Calculated properties

| Formula | Space group | System | Theory | Remark | Directional harmonic mean hole mass ⟨1/mh*⟩⁻¹ [m₀] |
|---|---|---|---|---|---|
| tetragonal MgHg2Be2Te5 | I-4m2, tetragonal | - | r²SCAN | - | 0.252 |
| cubic BaBi2O4 | Fd-3m, cubic | - | LAK | doubtful | 2.675 |
| trigonal In2AlN3 | P3m1, trigonal | +0.5% uniaxial strain along [0001] | LDA | - | 0.255 |
| Na2CdBr4 | Cmmm | - | LDA | doubtful | 2.013 |
| orthorhombic WO3 | Pbcn, orthorhombic | at 8 GPa | HSE06 | doubtful: the result may have an error that comes from the set-up or the analysis | 1.708 |
| orthorhombic CsMg3ZnPAs2 | Pmm2, orthorhombic | - | r²SCAN | - | 0.466 |
| orthorhombic AgCNS | - | - | PBEsol | - | 0.774 |
| BaCaNH | P63mc | +2.4% uniaxial strain along [0001] | TASK | doubtful | 1.761 |
| tetragonal ordered CdSe0.5Te0.5 | P-4m2, tetragonal | +3% uniaxial strain along [100], other dimensions held | PBEsol | doubtful: the gap is so narrow that the bands may be inverted | 0.106 |
| rhombohedral ScGaMgO4 | R3m, rhombohedral | - | LDA | - | 1.411 |
| triclinic C10H10O4S2 | P-1, triclinic | at 6 GPa | SCAN | - | 1.093 |
| trigonal ordered Sn0.5Si0.5O2 | P321, trigonal | - | mTASK | - | 1.464 |